1. (010)-oriented TaTiSi4 surface (Amm2, no. 38), 3.5 Å film: PBEsol surface formation energy 2.2 J m⁻²
2. Sn3Se2S4 (P-1, no. 2): PBE+D3(BJ) E_form -0.5 eV/atom